formula; space group; case; method; volume [Å3/atom]
orthorhombic Hf1 O4 Sn1; Cmmm; (001) biaxial strain, ε = +3%; LDA; 12.6
orthorhombic Mn1 Ni1 Pd1 Pt1; Pmmm; -; PBEsol; 13.2